DFT results

AgCuF₄ (P2₁/c, #14) by r²SCAN => current spin polarization along the optimal direction 0.0 %, maximum altermagnetic spin splitting 0.00 eV, mean altermagnetic band splitting 0.000 eV, energy by which the lowest altermagnetic ordering is favored over its best non-AM competitor -6.7 meV per magnetic atom
Ac₂SnSe₃ (P4̄m2, #115) by HSE => formation enthalpy -1.78 eV per atom
Na2HgGeTe4 (I-42m) by HSEsol => volume per atom 29.0 Å3/atom
HfCl2 (Pnma) by r2SCAN+rVV10 => volume per atom 21.8 Å3/atom
SrTcRhSi₂ (P4/nmm, #129) by a learned potential, harmonic, on a structure that the potential relaxed and DFT didn't => lowest zone-center optical phonon frequency (MLIP, imaginary shown as negative) 93 cm-1, maximum phonon frequency at Γ from a machine-learned interatomic potential (no NAC) 386 cm-1, minimum phonon frequency over cell-doubling q-points with a machine-learned interatomic potential (negative values denote imaginary frequencies) 52 cm-1, MLIP minimum phonon frequency ω_min (negative if imaginary, otherwise 0) 0 cm-1, maximum phonon frequency (machine-learning potential) 386 cm-1, average vibrational frequency calculated with a machine-learned force field 218 cm-1
Sc₂TiPdPt₄ (P4/mmm, #123) by GGA-PBE => formation enthalpy -1.01 eV per atom
Zr₂SbAs (R3m, #160) by r²SCAN => volume per atom 22.4 Å3/atom
Ni₂(PO₄)F (C2/m, #12) by a test of r2SCAN+U's magnetic order (no splitting calculated) => mean altermagnetic spin-splitting energy calculated with the HSE06 hybrid functional 0.000 eV